{"compound": "SnMo3S2Se6", "space_group": "P3m1", "method": "r²SCAN+rVV10", "DOS near EF (about ±0.4 eV) [states/eV per atom]": 0.179}
{"compound": "tetragonal WO₃", "space_group": "P4/ncc, #130", "system": "under uniaxial strain of +3.6% in the [100] direction, other dimensions fixed", "method": "r²SCAN-L", "strain energy [meV/atom]": 7.327, "axial stress under uniaxial loading (tensile positive) [GPa]": 5.204}
{"compound": "Sn₂PbSi₅", "space_group": "Cmm2, #35", "method": "SevenNet-0 (machine-learned potential)", "remark": "doubtful: it relaxed to a cell whose proportions differ from the given one's by over 8%", "cell volume per atom [Å^3/atom]": 26.3}
{"compound": "Ru₆Rh₄CuNi", "space_group": "P3m1, #156", "method": "HISS", "DOS near EF (about ±0.4 eV) [states/eV per atom]": 0.769}
{"compound": "L12 Fe3Pt", "space_group": "Pm-3m", "system": "spins 120° order", "method": "PBEsol", "⟨vF⟩ [10⁵ m/s]": 1.185, "largest local spin magnetic moment μ_spin [Bohr magnetons]": 2.089, "experiment": "Fe3Pt (Cu3Au type, Pm-3m): ordered moment 2.7 μB (for Fe, 4.2 K, atomically ordered)"}
{"compound": "Dy₃Zn₃Si₂Ge", "space_group": "P-62m, #189", "method": "HISS", "calculated bandgap energy [eV]": 0.00}
{"compound": "Ca₂ZrO₄", "space_group": "I4/mmm, #139", "method": "PET-OMat-S (machine-learned potential)", "remark": "without LO-TO splitting", "highest-frequency Γ mode without LO–TO splitting [cm^-1]": 627}
{"compound": "Cd₄HfSiO₈", "space_group": "P2/m, #10", "method": "HSE06", "calculated bandgap energy [eV]": 2.73}